First-principles data

the aqueous cleavage of the Zr-O bond of Zr(OH)2F-OZr(OH)3 (a cluster model of ZrO2) by H2O2 (keeping its O-O bond), 3 further explicit waters, etchant at 1 mol/L, a path on which the metal first binds the new group
functional: PBE0-D3(BJ)/SMD//B3LYP-D4
remark: this method missed its lab check; includes the metal's uptake of water; the metal may hold too few waters; forms with a further bridge, which can be much lower, were left out
ΔG_TS4 relative to the sum of the isolated reactants (transfer of 2 H, T = 25 °C): -49.1 kJ/mol
ΔG_INT4 relative to infinitely separated reactants (bond unbroken, new group other than water bound to the metal), 25 °C: -86.4 kJ/mol
G(TS5, Zr–O cleavage) − G(separated reactants) at 25 °C: -39.9 kJ/mol
Gibbs energy ΔG of the post-reactive complex relative to the reactants at infinite separation (25 °C): -62.6 kJ/mol

Si–O bond cleavage in SiF3-OGa(OH)2(H2O) (gallium silicate cluster model) by H3PO4 in aqueous solution, extra explicit waters: 3, etchant: 1 M, mechanism: associative
functional: r²SCAN-D4/SMD//B3LYP-D4
remark: this method missed its lab check; in ωB97M-V/SMD it lies below a neighboring minimum, so is no barrier from that side; includes the metal's uptake of water; the metal may hold too few waters; forms with a further bridge, which can be much lower, were left out
ΔG_TS4 relative to the sum of the isolated reactants (transfer of 2 H, T = 25 °C): -30.4 kJ/mol

aqueous etching reaction in which HF acts with H3PO4 to split the Si–N bond of Si(NH2)3-N(SiH3)2 (a model cluster for Si3N4), with 3 extra water molecules treated explicitly, 1 mol L⁻¹ preassembled etchant, via an associative pathway
functional: ωB97M-V/SMD//B3LYP-D4
remark: this method missed its lab check
free energy of the Si–F bond-breaking transition state TS4 relative to the isolated reactants at 25 °C: -41.5 kJ/mol
ΔG_IM4 relative to the sum of the isolated reactants (adduct, T = 25 °C): -45.2 kJ/mol
relative Gibbs energy of intermediate 5 (adduct, 25 °C, separated reactants = 0): -64.2 kJ/mol
ΔG(isolated reactants → adduct IM6) at 25 °C: -110.5 kJ/mol
ΔG of the seventh saddle point relative to separated reactants, breaking of the Si-O bond, 25 °C: -41.2 kJ/mol
relative Gibbs energy of adduct IM7 at 25 °C (separated reactants = 0): -58.0 kJ/mol

V–O bond cleavage in VO(OH)2-OVO(OH)2 (a cluster model of V2O5) by HF2⁻ in aqueous solution, 3 extra explicit H2O, [etchant] = 1 M, incoming ligand coordinates to the metal first
functional: PBE0-D3(BJ)/SMD//B3LYP-D4
remark: this method missed its lab check; includes the metal's uptake of water; the metal may hold too few waters; forms with a further bridge, which can be much lower, were left out
free energy of the V–O bond-breaking transition state TS4 relative to the isolated reactants at 25 °C: 14.6 kJ/mol
Gibbs energy ΔG of the post-reactive complex relative to the reactants at infinite separation (25 °C): -10.7 kJ/mol

aqueous-phase reaction of H2O2 with the titanium silicate model cluster Ti(OSiH3)2(OH)–OSiH3 that breaks the Ti–O bond but preserves the O–O bond, 3 extra explicit H2O, [etchant] = 1 M, incoming ligand coordinates to the metal first
functional: LC-ωPBE-D3(BJ)/SMD//B3LYP-D4
remark: this method missed its lab check; in ωB97M-V/SMD it lies below a neighboring minimum, so is no barrier from that side; includes the metal's uptake of water; the metal may hold too few waters; forms with a further bridge, which can be much lower, were left out
ΔG_TS4 relative to the sum of the isolated reactants (H transfer, T = 25 °C): 7.4 kJ/mol

the aqueous cleavage of the Si-N bond of Si(NH2)2(OH)-N(SiH3)2 (a cluster model of silicon nitride) by H3PO4 with H3O⁺, 3 further explicit waters, etchant at 1 mol/L, its parts already together, associative path
functional: PBE0-D3(BJ)/SMD//B3LYP-D4
remark: this method missed its lab check
ΔG_TS4 relative to the sum of the isolated reactants (H transfer, T = 25 °C): -34.4 kJ/mol
ΔG_IM4 relative to the sum of the isolated reactants (adduct, T = 25 °C): -71.0 kJ/mol
G(TS5, Si–N cleavage) − G(separated reactants) at 25 °C: -52.7 kJ/mol
Gibbs energy ΔG of the post-reactive complex relative to the reactants at infinite separation (25 °C): -111.8 kJ/mol

Si–Si bond scission by aqueous OH⁻ in SiF3-Si(GeH3)3 (SiGe cluster model), extra explicit waters: 3, etchant: 1 M, mechanism: associative
functional: LC-ωPBE-D3(BJ)/SMD//B3LYP-D4
remark: this method missed its lab check
ΔG_TS4 relative to the sum of the isolated reactants (H transfer, T = 25 °C): -22.9 kJ/mol
Gibbs energy ΔG of the post-reactive complex relative to the reactants at infinite separation (25 °C): -155.1 kJ/mol

Si–N bond cleavage in SiF3-N(CH3)2 (a cluster model of SiCN) by OH⁻ in aqueous solution, extra explicit waters: 3, etchant: 1 M, mechanism: associative
functional: r²SCAN-D4/SMD//B3LYP-D4
remark: this method missed its lab check; no saddle was found, so a constrained structure stands in for it
free energy of the Si–N bond-breaking transition state TS4 relative to the isolated reactants at 25 °C: -63.1 kJ/mol

aqueous etching reaction in which HF acts with H3PO4 to split the Si–N bond of Si(NH2)2(OH)-NH2 (a model cluster for Si3N4), with 3 extra water molecules treated explicitly, 1 mol L⁻¹ preassembled etchant, via an associative pathway
functional: LC-ωPBE-D3(BJ)/SMD//B3LYP-D4
remark: this method missed its lab check
ΔG‡ of TS4 measured from the separated reactants (Si–O bond-forming step, 25 °C): -61.8 kJ/mol
relative Gibbs energy of intermediate 5 (adduct, 25 °C, separated reactants = 0): -107.6 kJ/mol
ΔG(isolated reactants → adduct IM6) at 25 °C: -144.6 kJ/mol
ΔG(TS6, Si–N cleavage) vs. separated reactants at 25 °C: -102.5 kJ/mol
Gibbs energy ΔG of the post-reactive complex relative to the reactants at infinite separation (25 °C): -142.8 kJ/mol

Si–N hydrolysis at SiF2-NH in cyclic SiF2NH(SiH2NH)2 (silicon nitride cluster model, aq, H3PO4-assisted), extra explicit waters: 3, etchant: 1 M, mechanism: associative
functional: PBE0-D3(BJ)/SMD//B3LYP-D4
remark: this method missed its lab check
ΔG_TS4 relative to the sum of the isolated reactants (transfer of 2 H, T = 25 °C): 19.5 kJ/mol
ΔG_IM4 relative to the sum of the isolated reactants (adduct, T = 25 °C): -35.6 kJ/mol
Gibbs energy of the fifth transition state relative to the separated reactants (Si-O breaks and 3 H transfers, 25 °C): 36.2 kJ/mol
relative Gibbs energy of intermediate 5 (adduct, 25 °C, separated reactants = 0): 15.3 kJ/mol
relative Gibbs energy of transition state 6 (separated reactants = 0), H transfer, 25 °C: 18.0 kJ/mol
ΔG(isolated reactants → adduct IM6) at 25 °C: 4.8 kJ/mol

TiF3-OSi(OH)3 + HF2⁻ reaction in water (Ti–O bond breaking, Ti silicate cluster model), 3 extra explicit H2O, [etchant] = 1 M, incoming ligand coordinates to the metal first
functional: LC-ωPBE-D3(BJ)/SMD//B3LYP-D4
remark: this method missed its lab check; includes the metal's uptake of water; the metal may hold too few waters; forms with a further bridge, which can be much lower, were left out
free energy of the Ti–O bond-breaking transition state TS4 relative to the isolated reactants at 25 °C: -44.5 kJ/mol
Gibbs energy ΔG of the post-reactive complex relative to the reactants at infinite separation (25 °C): -75.1 kJ/mol

the aqueous cleavage of the Si-O bond of SiF3-OAl(OH)2(H2O) (a cluster model of a silicate of Al) by HF, 3 further explicit waters, etchant at 1 mol/L, associative path
functional: r²SCAN-D4/SMD//B3LYP-D4
remark: this method missed its lab check; in ωB97M-V/SMD it lies below a neighboring minimum, so is no barrier from that side; includes the metal's uptake of water; the metal may hold too few waters; forms with a further bridge, which can be much lower, were left out
ΔG_TS4 relative to the sum of the isolated reactants (H transfer, T = 25 °C): -34.9 kJ/mol